## Ca$_3$Ag$_2$Zn intermetallic [P4/mmm]
DFT-r2SCAN results
colour CIELAB (L*): 81
colour CIELAB (a*): 4
colour CIELAB (b*): 14
colour CIELAB (C*): 15

## calcium iron oxide Ca$_3$Fe$_2$O$_6$ [I4/mmm]
r2SCAN+U results
gap slope with pressure: -6.5 meV/GPa
calculated gap slope with log volume: 0.87 eV
log moment slope with log volume: 0.15
hydrostatic bulk modulus: 133 GPa

## NdGeBO$_5$ [P2$_1$/c]
DFT-r2SCAN results
remark: 4f levels left out
energy above hull: 2 meV/atom
density: 5.37 g/cm³

## SrGeS$_2$ [Pm]
DFT-r2SCAN results
quadrupole coupling size (Ge): 75.3 MHz
highest NQR line (Ge): 12.5 MHz